1. ordered Sr$_{0.5}$Ca$_{0.5}$Bi$_{2}$ (Pm): r2SCAN+rVV10 Sr 4d projected DOS at the Fermi level (states/eV per Sr atom) 0.13, Ca 3d projected DOS at the Fermi level (states/eV per Ca atom) 0.12, Bi 6s projected DOS at the Fermi level (states/eV per Bi atom) 0.019, Bi 6p projected DOS at the Fermi level (states/eV per Bi atom) 0.29
2. UEu$_{2}$CaN$_{4}$ (I4/mmm): DFT (r2SCAN) DOS at the Fermi level (SOC included) 1.30 per eV per atom
3. VNa$_{2}$KBr$_{6}$ (R3): r2SCAN+U+rVV10 hull distance 49 meV atom⁻¹, mass density 3.43 g/cm^3
4. LaNi2Ir (R-3m): DFT (r2SCAN) formation enthalpy -0.41 eV/atom
5. Gd$_{2}$NF$_{3}$ (Ibam): DFT (r2SCAN) hole effective mass along c 0.86 m₀, a-axis hole mass m$_{h}$,a 6.0 m₀
6. W$_{2}$InRbO$_{8}$ (P$\bar{3}$m1): DFT (r2SCAN) Rb-site V$_{zz}$ -4.31 ×10²¹ V/m², asymmetry parameter of the electric field gradient at Rb 0.00, magnitude of the Rb quadrupole coupling constant 13.9 MHz, highest Rb NQR frequency 6.95 MHz, In-site V$_{zz}$ -1.99 ×10²¹ V/m², asymmetry parameter of the electric field gradient at In 0.00
7. HfLa$_{2}$O$_{5}$ (C2/c): DFT (r2SCAN) calculated E$_{g}$^dir (with SOC) 3.83 eV
8. Ta$_{2}$AcTlO$_{7}$ (P4/mmm): r2SCAN + spin-orbit coupling valence-band spin splitting 0.00 meV, linear-in-k valence-band spin-splitting parameter 0.00 eV Å, conduction-band spin splitting Δ$_{c}$ 0.00 meV, spin-splitting parameter α of the conduction band 0.00 eV Å
9. C$_{13}$H$_{12}$HgN$_{8}$ (P$\bar{1}$): r2SCAN+rVV10 hull distance 318 meV atom⁻¹, cohesion energy 4.79 eV/atom, mass density 2.33 g/cm^3, formation energy with SOC 0.131 eV/atom
10. Ca2GaN (Cmcm): DFT (r2SCAN) bare conduction-electron plasma energy E$_{p}$ 2.65 eV, minimum unscreened plasma energy over polarizations 1.06 eV, energy of the lowest-lying plasmon 11.23 eV, interband threshold energy E$_{ib}$ 0.35 eV, percentage of solar radiation absorbed by an opaque slab 54 %, daylight transmission at 10 nm thickness 44 %
11. Na7Co2O6 (Cc): r2SCAN+U modulus of rigidity (G) 21.5 GPa, Young's modulus 56.4 GPa, Poisson's ratio ν 0.31, mass density 2.93 g/cm^3, bulk modulus of elasticity 48.3 GPa, elastic anisotropy (universal index) 0.49
12. Y3Al4 (Cmcm): DFT (r2SCAN) interband part of Im ε(ω) at a photon energy of 0.5 eV 96, interband part of Im ε(ω) at a photon energy of 0.75 eV 46, interband part of Im ε(ω) at a photon energy of 1 eV 32, interband part of Im ε(ω) at a photon energy of 1.25 eV 22, interband part of Im ε(ω) at a photon energy of 1.5 eV 17, interband part of Im ε(ω) at a photon energy of 2 eV 15